Calculated properties

According to HSE06@PBE, the (100) ordered Ga0.2Al0.8P0.6As0.4 surface (Imm2, orthorhombic) (4.0 Å slab) has a calculated bandgap of 2.82 eV.

According to PBEsol, LuNiBi (I-4m2, tetragonal) (-1% biaxial strain in the (001) plane) has an a-axis length of 4.413 Å and a c-axis lattice parameter of 6.347 Å.

According to rev-vdW-DF2, MnFeTe2 (P-4m2, tetragonal) has an atomic volume of 21.5 Å³ per atom.

At the PBEsol level, a substitutional sulfur impurity at the nitrogen site (S_N) in rock-salt ThN (1 in every 16 substituted) (remark: doubtful) shows an energy of substitution of 0.26 eV.